Simulation summary

[ωB97M-V//r²SCAN+rVV10] otherwise H-terminated Si(001)-(2×1), reaction SiH2CH3* → SiH* + CH4(g) (elimination from an adsorbed fragment; the group's CH3 leaves with one of its own H atoms) at the two atoms of one dimer (Si-SiH2CH3 and Si-H), 2.36 nm² supercell (remark: not checked against measurements): reaction barrier = 2.91 eV, Ea,rev (from adsorbed products) = 1.21 eV
[HSE06-D3(BJ)//r²SCAN+rVV10] crystalline SiO2 in the α-cristobalite form, (101) face, with 4.9 F atoms/nm², ligand transfer F* + BCl3 → Cl* + BFCl2, which hands Cl to a top Si atom (originally bonded to 3 O and 1 F), 1.63 nm² supercell (remark: r2SCAN+rVV10 missed its lab check on barriers): intrinsic activation energy (relative to the adsorbed reactant) = 1.44 eV, ETS relative to the separated reactants = 1.08 eV, reverse activation barrier relative to the adsorbed products = 1.53 eV, overall barrier including desorption (largest rise from any state to a later one) = 1.44 eV
[HSE06-D3(BJ)//r²SCAN+rVV10 with a CCSD(T) cluster correction] otherwise H-terminated Si(001)-(2×1), reaction CH3* + H* → CH4(g) (recombinative desorption) at neighbouring atoms of two dimers in one row (Si-CH3 and Ge-H), 2.36 nm² supercell (remark: r2SCAN+rVV10 missed its lab check on barriers; a state with two lone dangling bonds may have a lower, spin-polarized form): reaction barrier = 3.08 eV
[ωB97M-V//r²SCAN+rVV10] hydroxylated monoclinic HfO2(-111), with 2.3 terminal OH and 2.3 bridging OH per nm², reaction Ru(chd)(CO)3 → Ru(chd)(CO)2* + CO (neutral ligand's displacement; chd = 1,3-cyclohexadiene), 1.31 nm² cell (remark: not checked against measurements): activation barrier from the adsorbed state = 1.36 eV, TS energy vs. separated reactants = 0.34 eV, Ea,rev (from adsorbed products) = 0.47 eV, overall energy barrier including desorption (largest rise from any state to a later one) = 1.36 eV
[optB88-vdW//r²SCAN+rVV10] bare NiAl(110), reaction Hf(NMe2)4 → Hf(NMe2)3* + NMe2* (Hf(NMe2)4 = tetrakis(dimethylamido)hafnium) at a full inhibitor layer of aniline (bound by aniline → C6H6N* + ½ H2; 4.3 per nm²), less one molecule per cell,, 0.92 nm² cell (remark: not checked against measurements; a structure isn't fully relaxed; a surface atom is drawn up, over an unknown barrier; crowded by its periodic images; from a constrained structure, not a true saddle): Ea from the adsorbed state = 2.62 eV
[ωB97M-V//r²SCAN+rVV10] β-Si3N4(0001) with 6.0 NH2 and 6.0 NH per nm², etch step (*N)Si(OH)3 + H2O(g) → *NH + Si(OH)4(g) (H2O breaking the last Si-N back bond; once the site has reacted with 2 H2O), 1.50 nm² cell (remark: r2SCAN+rVV10 missed its lab check on barriers): intrinsic activation energy (relative to the adsorbed reactant) = 1.80 eV, ETS relative to the separated reactants = 1.26 eV, reverse activation barrier relative to the adsorbed products = 2.50 eV
[r²SCAN+rVV10] pristine Cu(100), reaction Hf(NEtMe)4 → Hf(NEtMe)3* + NEtMe* (Hf(NEtMe)4 = tetrakis(ethylmethylamido)hafnium), surface cell area 1.01 nm² (remark: this method missed its lab check on barriers; crowded by its periodic images): Ea from the adsorbed state = 0.43 eV, apparent activation energy relative to the separated reactants = -1.78 eV
[HSE06-D3(BJ)//r²SCAN+rVV10] a-Al2O3 (7.2 OH/nm²), reaction [C4H12NSi]* + Mo(C6H6)2 → [C4H12NSi]Mo(C6H6)* + C6H6 at a full inhibitor layer of bis(dimethylamino)dimethylsilane (bound by SiMe2(NMe2)2 + H* → SiC4H12N* + C2H7N; 1.8 per nm²), surface cell area 1.11 nm² (remark: not checked against measurements; from a constrained structure, not a true saddle; one patch of a glass that a learned potential made; the slab has a lower form; the true top may be higher): Ea from the adsorbed state = 2.63 eV
[r²SCAN+rVV10] bare (100) face of TiN, reaction Hf(NEtMe)4 → C12H31HfN4* + H* (by C-H scission, with the H going to the surface's N; Hf(NEtMe)4 = tetrakis(ethylmethylamido)hafnium), surface cell area 1.16 nm² (remark: this method missed its lab check on barriers; crowded by its periodic images): Ea from the adsorbed state = 1.23 eV, apparent activation energy relative to the separated reactants = -1.65 eV
[optB88-vdW//r²SCAN+rVV10] amorphous Si2N2O with surface coverages of 1.7 nm⁻² for NH2, 3.4 nm⁻² for OH and 3.4 nm⁻² for NH, reaction O-H* + HfCl4 → O-HfCl3* + HCl, surface cell area 1.18 nm² (remark: r2SCAN+rVV10 missed its lab check on barriers; includes a surface proton's move; its edge-sharing tetrahedra may be unusually reactive; one patch of a glass that a learned potential made; the saddle may be that of another motion; the slab has a lower form): Ea from the adsorbed state = 0.91 eV
[r²SCAN+rVV10] otherwise uncovered Si(001)-2×1 surface, one C atom buried just below the reacting site, reaction Cl* + H* → HCl(g) (recombinative desorption) at the two atoms of one dimer (Si-Cl and Si-H), 2.36 nm² supercell (remark: this method missed its lab check on barriers; no saddle was found): reaction barrier = 3.12 eV
[r²SCAN+rVV10] Ru(0001)-(2×2)-O surface (0.25 ML, hcp sites), reaction Hf(NMe2)4 → Hf(NMe2)3* + NMe2* (dissociative adsorption), 1.01 nm² supercell (remark: this method missed its lab check on barriers; crowded by its periodic images): activation barrier from the adsorbed state = 0.20 eV, TS energy vs. separated reactants = -3.02 eV, backward reaction barrier = 0.04 eV, overall reaction barrier, maximum energy rise from any state to a subsequent state = 0.20 eV